First-principles data

crystal  space group  system  experiment  theory  result
Sn3ZnO4  Pm-3m  -  -  DFT (PBE)  ρ_calc 6.553 g cm⁻³; mean nearest-neighbour distance 2.487 Å; a-axis lattice constant 4.974 Å; average of the 6 shortest interatomic distances from the Sn site 2.487 Å
rock-salt CsBr  Fm-3m  -  a = 7.23 Å (β, rock-salt); CsBr (phase not stated): density = 4.44 g/cm³ (cubic)  DFT (PBEsol)  ρ_calc 3.784 g cm⁻³; mean nearest-neighbour distance 3.601 Å; a-axis lattice constant 7.202 Å; average of the 6 shortest interatomic distances from the Br site 3.601 Å
rhombohedral Mo₂CoNiSi₂  R-3m  -  -  DFT (PBEsol)  ρ_calc 7.110 g cm⁻³; mean nearest-neighbour distance 2.366 Å; average of the 10 shortest interatomic distances from the Mo site 2.677 Å
InAl3O6  Cm  -  -  DFT (PBE)  ρ_calc 4.544 g cm⁻³; mean nearest-neighbour distance 1.853 Å; a-axis lattice constant 12.12 Å; lattice constant b 3.023 Å; c lattice constant 6.029 Å; lattice angle β of the conventional cell 105.1 deg
HfMoS4  P-6m2  -  -  r2SCAN+D3(BJ)  ρ_calc 5.603 g cm⁻³; mean nearest-neighbour distance 2.477 Å; a-axis lattice constant 3.347 Å; c lattice constant 12.30 Å; average of the 6 shortest interatomic distances from the Hf site 2.508 Å
hexagonal HgSbTe₂  P-6m2  -  -  DFT (PBE)  ρ_calc 6.275 g cm⁻³; mean nearest-neighbour distance 2.977 Å; a-axis lattice constant 5.156 Å; c lattice constant 6.638 Å; average of the 4 shortest interatomic distances from the Te site 3.062 Å
high-temperature tetragonal NbPO₅  -  started as P4/n  -  DFT (PBEsol)  ρ_calc 3.998 g cm⁻³; mean nearest-neighbour distance 1.604 Å; a-axis lattice constant 6.451 Å; c lattice constant 4.069 Å; shortest Nb nearest-neighbor distance 1.772 Å
Au2AgCu  Fm-3m  -  -  DFT (PBEsol)  ρ_calc 15.01 g cm⁻³; mean nearest-neighbour distance 2.728 Å; a-axis lattice constant 6.301 Å; average of the 8 shortest interatomic distances from the Au site 2.728 Å
hexagonal Nb₅P₆  P6₃/mcm  -  -  DFT (PBEsol)  ρ_calc 5.989 g cm⁻³; mean nearest-neighbour distance 2.484 Å; a-axis lattice constant 6.008 Å; c lattice constant 11.54 Å; average of the 5 shortest interatomic distances from the P site 2.503 Å
monoclinic ordered In₀.₆Al₀.₄P₀.₈Sb₀.₂  Cm  -  -  DFT (PBEsol)  ρ_calc 4.295 g cm⁻³; mean nearest-neighbour distance 2.460 Å; a-axis lattice constant 21.38 Å; lattice constant b 4.136 Å; c lattice constant 5.847 Å; lattice angle β of the conventional cell 105.6 deg
trigonal ordered AlSe₀.₅S₀.₅  P-3m1  -  -  PBE+D3(BJ)  ρ_calc 2.988 g cm⁻³; mean nearest-neighbour distance 2.382 Å; a-axis lattice constant 3.636 Å; c lattice constant 16.02 Å; average of the 4 shortest interatomic distances from the Al site 2.428 Å
monoclinic AlGaO₃  C2/m  -  -  DFT (PBEsol)  ρ_calc 4.758 g cm⁻³; mean nearest-neighbour distance 1.808 Å; a-axis lattice constant 12.11 Å; lattice constant b 3.000 Å; c lattice constant 5.718 Å; lattice angle β of the conventional cell 103.5 deg
cubic Au₂Na  Fd-3m  -  a = 7.81 Å (Cu2Mg type (C15))  DFT (PBE)  ρ_calc 11.10 g cm⁻³; mean nearest-neighbour distance 2.966 Å; a-axis lattice constant 7.932 Å; average of the 16 shortest interatomic distances from the Na site 3.325 Å
tetragonal Ni₂NCl  P-4m2  -  -  DFT (PBEsol)  ρ_calc 5.589 g cm⁻³; mean nearest-neighbour distance 1.960 Å; a-axis lattice constant 2.919 Å; c lattice constant 5.817 Å; average of the 4 shortest interatomic distances from the Cl site 2.300 Å
rhombohedral CaAl₂TiO₆  R32  -  -  r2SCAN meta-GGA  ρ_calc 4.104 g cm⁻³; mean nearest-neighbour distance 1.891 Å; a-axis lattice constant 5.132 Å; c lattice constant 12.66 Å; average of the 3 shortest interatomic distances from the Ca site 2.194 Å
trigonal ordered Hg₀.₂₅Zn₀.₇₅S  P3m1  -  -  DFT (PBEsol)  ρ_calc 5.270 g cm⁻³; mean nearest-neighbour distance 2.344 Å; a-axis lattice constant 3.859 Å; c lattice constant 12.83 Å; average of the 4 shortest interatomic distances from the Hg site 2.503 Å
orthorhombic AuAlOSe  Pmm2  -  -  PBE+D3(BJ)  ρ_calc 7.702 g cm⁻³; mean nearest-neighbour distance 2.237 Å; a-axis lattice constant 2.773 Å; lattice constant b 3.145 Å; c lattice constant 7.883 Å; average of the 4 shortest interatomic distances from the Au site 2.765 Å
simple cubic Sn  -  -  Sn (β, white, I41/amd): density = 7298 kg/m³ (298 K)  DFT (PBE)  ρ_calc 6.726 g cm⁻³; mean nearest-neighbour distance 3.083 Å; a-axis lattice constant 3.083 Å; average of the 6 shortest interatomic distances from the Sn site 3.083 Å
monoclinic ordered Mg₀.₂₅Hg₀.₇₅S₀.₇₅Se₀.₂₅  Pm  -  -  DFT (PBE)  ρ_calc 6.187 g cm⁻³; mean nearest-neighbour distance 2.557 Å; a-axis lattice constant 6.932 Å; lattice constant b 4.245 Å; c lattice constant 7.308 Å; lattice angle β of the conventional cell 90.01 deg
LaAgSn2O6  P4/mmm  at 8 GPa  -  DFT (PBE)  ρ_calc 7.405 g cm⁻³
tetragonal ordered CuIn₀.₅Al₀.₅Te₂  I-4  -  -  DFT (PBEsol)  ρ_calc 5.703 g cm⁻³; mean nearest-neighbour distance 2.600 Å; a-axis lattice constant 6.101 Å; c lattice constant 12.19 Å; average of the 4 shortest interatomic distances from the Te site 2.645 Å
rhombohedral K₄BiNbCl₁₂  R-3m  -  -  DFT (PBEsol)  ρ_calc 2.746 g cm⁻³; mean nearest-neighbour distance 2.668 Å; a-axis lattice constant 7.214 Å; c lattice constant 35.57 Å; average of the 6 shortest interatomic distances from the Nb site 2.358 Å
Eu3PBi  P-6m2  -  -  DFT (PBE)  ρ_calc 5.836 g cm⁻³; mean nearest-neighbour distance 2.975 Å; a-axis lattice constant 4.958 Å; c lattice constant 9.302 Å; average distance from the Eu site to its first coordination shell 2.877 Å
TaNb4C5  R-3m  -  -  DFT (PBE)  ρ_calc 9.030 g cm⁻³; mean nearest-neighbour distance 2.238 Å; a-axis lattice constant 3.170 Å; c lattice constant 38.84 Å; average of the 6 shortest interatomic distances from the C site 2.242 Å